formula & space group & system & functional & remark & result \\
\hline
the reaction AlH3(N(CH3)3)* → AlH2(N(CH3)3)* + H* on Al-terminated RuAl(100) precovered with 7.4 CO per nm² & - & 1.07 nm² cell & r2SCAN+rVV10//rev-vdW-DF2 & the same calculation in rev-vdW-DF2 missed its lab check on clean surfaces' barriers & activation barrier from the adsorbed reactant 1.15 eV; energy of the transition state relative to the gas-phase reactant -1.57 eV; energy of the transition state less that on the clean surface, both relative to the gas -0.25 eV \\
clean (001) surface of monoclinic HfO$_{2}$ & - & ordered monolayer of the carboxylic acid C12H25NO2 (R-COOH → RCOO* + H*, R = 11-aminoundecyl, H* on a surface anion) & r2SCAN+rVV10 on rev-vdW-DF2 geometries & this kind of calculation missed its lab check; at one density or more, includes a rearrangement of the surface & packing density with the lowest energy per molecule (out of 2.53 and 3.79) 2.53 molecules/nm² \\
the reaction Si2H6* → 2 SiH3* on Si-terminated tetragonal WSi2(112) precovered with 12.9 O per nm² & - & 1.24 nm² cell & RPBE//rev-vdW-DF2 & the surface itself rearranges; may include a further rebuilding of the surface; only an estimate, as no saddle converged & reverse activation barrier from the separately adsorbed products 2.55 eV; energy of the transition state relative to the gas-phase reactant 3.24 eV \\
reaction Sb(N(CH$_{3}$)$_{2}$)3(g) + SiH$_{4}$(g) → Sb(N(CH$_{3}$)$_{2}$)2(SiH$_{3}$)(g) + HN(CH$_{3}$)$_{2}$(g) & - & - & transition-state theory with Eckart tunneling on PW6B95-D3(BJ)//ωB97X-D3(BJ) & not checked against measurements & log10 of the rate constant in cm³ molecule⁻¹ s⁻¹ (100 °C, high-pressure limit) -29.0; log10 of the rate constant in cm³ molecule⁻¹ s⁻¹ (200 °C, high-pressure limit) -25.5; log10 of the rate constant in cm³ molecule⁻¹ s⁻¹ (300 °C, high-pressure limit) -23.2; log10 of the rate constant in cm³ molecule⁻¹ s⁻¹ (400 °C, high-pressure limit) -21.6 \\
the aqueous cleavage of the Si-N bond of Si(NH2)(OH)2-NHSiH3 (a cluster model of silicon nitride) by HF2⁻ with NH4⁺ & - & 3 further explicit waters, etchant at 1 mol/L, its parts already together, associative path & LC-ωPBE-D3(BJ)/SMD//B3LYP-D4 & this method missed its lab check; the change with temperature is unreliable; probably overstates the barrier, as another protonated group would leave first; ωB97M-V's Si-N barriers are far below those from measured etch rates & log10 of the Eyring rate per bond in s⁻¹ (80 °C, 1 mol/L of preassociated etchant) 6.0 \\
Si(100)-(2×1), with one Cl on each dimer atom & - & etch step (*Si)2(*SiCl)SiCl + HCl(g) → (*Si)(*SiCl)SiCl2 + *SiH (HCl breaking the Si-Si back bond; doped with As; As in place of a subsurface Si, two bonds from the site), 1.18 nm² cell & rev-vdW-DF2//r2SCAN+rVV10 & r2SCAN+rVV10 missed its lab check on barriers; a lower path may exist; a state is metallic, and so sensitive to the k-mesh; for very heavy doping, and the dopant's effect is uncertain by about 0.1 eV; other bonds change too & activation barrier (from the adsorbed state) 1.49 eV; transition-state energy (relative to the separated reactants) 1.35 eV; reverse barrier (from an intermediate) 0.91 eV; overall barrier (largest rise from any state to a later one) 1.49 eV \\
bare Ni(111) surface & - & ordered monolayer of the phosphonic acid C12H27O3P (R-PO(OH)2 → RPO3* + H2, R = dodecyl), grafting density 3.85 molecules/nm², 1 per simulation cell & BEEF-vdW on rev-vdW-DF2 geometries & not checked against measurements & reaction energy per molecule (from the uncoated surface and the gas, negative if favourable) -0.74 eV; work function of the uncoated surface 5.28 eV \\
anatase TiO2 with 1 Er for Ti and 1 Ta for Ti in 16 formula units & - & lowest arrangement found, stress-free, space group P1, the ideal anatase cell's axes a ≤ b, single domain at 0 K and fixed strain & PBEsol & the same calculation in r2SCAN+rVV10 missed its lab check; the cell is polar, so this may be a frozen ferroelectric's response & mean static permittivity 53.1; static permittivity along a 58.8; static permittivity along b 71.5; static permittivity along c 28.9 \\
Ga$_{2}$O$_{3}$ with an amorphous structure & - & O atom (bonded to 3 Ga; 3.44 Å from the defect) at interstitial H (charge -1; as H on metal; nearest metals Ga at 1.5 Å, Ga at 2.5 Å, Ga at 2.8 Å, Ga at 3.0 Å and Ga at 3.2 Å) & HSE06 on r2SCAN geometries & such values missed their lab check; a learned potential made the glass; usually not the lowest form at this charge; includes a lasting rearrangement of the glass & quadrupole coupling C_Q of ¹⁷O 5.64 MHz \\
hydroxyl-covered (0001) face of alpha-Al$_{2}$O$_{3}$ bearing 15.3 bridged OH groups per square nanometre & - & surface Al atom (bonded to 5 O; 1.4 Å below the adsorbate-free surface's top heavy atom) beside the adsorbed product of the step O-H* + WCl5 → O-WCl4* + HCl, at a coverage of 0.73/nm² & r2SCAN ΔSCF on r2SCAN+rVV10 geometries & its lab check passed, but had no case like this; the product may have lower forms & core-level Al 2p3/2 binding-energy shift (relative to the substrate's own line) 0.51 eV; initial-state part of the Al 2p3/2 shift (relative to the substrate's own line) 0.35 eV; final-state (screening) part of the Al 2p3/2 shift (relative to the substrate's own line) 0.16 eV \\
monoclinic ZrO2 & P21/c & Cr on Zr's site, charge 0, spin 1, about C1 symmetry & r2SCAN on HSE06 geometries & - & net spin on all the Cr atoms 2.02 electrons; net spin on all the O atoms -0.05 electrons; net spin on all the Zr atoms 0.03 electrons \\
amorphous indium gallium zinc oxide with an atomic ratio of In:Ga:Zn = 1:3:6 & - & O atom (neighbours Zn at 1.92 Å (which has 4 O), Zn at 1.97 Å (4 O), Ga at 2.03 Å (5 O), In at 2.23 Å (6 O)), quenched structure 5, no defects, broadening of 1 eV, energy axis shifted so the ZnO peak matches experiment & LAK with a full core hole on r2SCAN geometries & such values missed their lab check; a learned potential made the glass & onset of the O K-edge absorption (where the cross-section reaches 0.25 Mb) 532.25 eV; centroid of the O K-edge absorption (over 528 to 548 eV) 538.59 eV; peak energy of the O K-edge absorption (1st of 3 peaks) 534.4 eV; peak energy of the O K-edge absorption (2nd of 3 peaks) 538.0 eV; peak energy of the O K-edge absorption (3rd of 3 peaks) 542.7 eV \\